DFT results

[HSE06] hexagonal lanthanum oxide, Y substituting for La, charge -1, spin 1/2, about Cs symmetry, nucleus: La with 7 O at 2.37 to 2.86 Å, with the most spin (remark: hardly checked against measurements for such a metal; the defect's images may have set the spin's place; the orbital term is left out, and may be large; the isotropic part lacks core polarization): principal ¹³⁹La hyperfine value (smallest in size) = 0.72 MHz, principal ¹³⁹La hyperfine value (middle in size) = -12.9 MHz, principal ¹³⁹La hyperfine value (largest in size) = -15.2 MHz